First-principles data

According to LAK on r2SCAN geometries, an In atom (bonded to 6 O; 3.95 Å from the defect) at interstitial H (charge -1; as a hydroxyl; nearest metals In at 2.5 Å, In at 2.6 Å, Zn at 2.6 Å, Zn at 2.7 Å and Zn at 2.7 Å) in amorphous 3:1:2 indium-gallium-zinc oxide (remark: such values missed their lab check, which had only other elements; a learned potential made the glass; metals trap two of the electrons, and in HSE06 such forms are almost never as stable as charge +1; includes a lasting rearrangement of the glass) has a C_Q (e²qQ/h) of ¹¹⁵In of -150 MHz.
At the LAK on r2SCAN geometries level, an O atom (neighbours Ga at 1.82 Å (which has 4 O), In at 2.13 Å (3 O), In at 2.20 Å (6 O); 2.95 Å from the defect) at an O vacancy with one H 2.7 Å away (charge -1; as H on metal; the missing O was bonded to 2 In and 1 Zn; the metals nearest to the vacant site are Zn at 1.7 Å, In at 1.7 Å, In at 2.3 Å, Zn at 3.2 Å and In at 3.3 Å) in low-density non-crystalline InGaZnO4 (mass density 5.53 g/cm³) (remark: such values missed their lab check; a learned potential made the glass; metals trap two of the electrons, and in HSE06 such forms are almost never as stable as charge +1) shows a ¹⁷O NMR quadrupolar coupling parameter C_Q of 5.25 MHz and an asymmetry ηQ of the quadrupole coupling tensor of 0.35.
According to PBEsol (partly with r2SCAN force constants) + T-matrix and Boltzmann transport, Ba on Zn's site in wurtzite ZnO (P63mc) (neutral, averaged over directions) (remark: the same calculation in r2SCAN missed its lab check; may not be converged in the phonon mesh) has a lattice thermal conductivity at 300 K for a defect concentration of 1 × 10¹⁷ cm⁻³ of 46.2 W/(m K), a kL (300 K, defect conc. 1e18 cm⁻³) of 45.0 W/(m K), a κph (T = 300 K, n_def = 1 × 10¹⁹ cm⁻³) of 39.0 W/(m K), a 300 K lattice thermal conductivity at a defect density of 1E20 cm-3 of 25.0 W/(m K) and a κ_lat(300 K) at a defect concentration of 1×10²¹ cm⁻³ of 9.53 W/(m K).
According to DFT (r2SCAN), Pd (palladium) (Fm-3m) (stretched along [111], otherwise unconstrained) (remark: a lower, probably false magnetic state was set aside; past the first instability in r2SCAN) has a [1-10] lateral strain at a longitudinal tensile strain of 10% of -2.5 %, a [1-10] lateral strain at a longitudinal tensile strain of 12.5% of -2.8 %, a [1-10] lateral strain at a longitudinal tensile strain of 15% of -3.1 %, a [1-10] lateral strain at a longitudinal tensile strain of 17.5% of -3.4 %, a [1-10] lateral strain at a longitudinal tensile strain of 18.8% of -3.5 % and a [1-10] lateral strain at a longitudinal tensile strain of 20% of -3.6 %.